Simulation summary

ATS-type AlPO4 with Si and a proton / PBE-D4 / binding energy of NH₃: 115 kJ/mol / binding energy of H₂O: 57.1 kJ/mol / binding energy of PH₃: 40.3 kJ/mol / maximum free sphere diameter Df: 5.8 Å
ATO-type GaPO4 with Ge and a proton / r2SCAN-D4 / binding energy of NH₃: 123 kJ/mol / binding energy of H₂O: 83.4 kJ/mol / binding energy of PH₃: 48.0 kJ/mol